Task: estimate the rev-vdW-DF2//r2SCAN+rVV10 result for the reaction N-H* + RuO4 → N-RuO3(OH)* (with one of the surface's N pulled off it and onto the Ru in the product's settled form) on amine-functionalized monoclinic HfO2(001) bearing 3.8 bridging NH2 and 3.8 bridging OH groups per square nanometer (lateral cell area: 1.06 nm²) (remark: not checked against measurements; the slab has a lower form).
Answer: reaction energy (from the separated reactants to the adsorbed products, with the surface annealed) -0.69 eV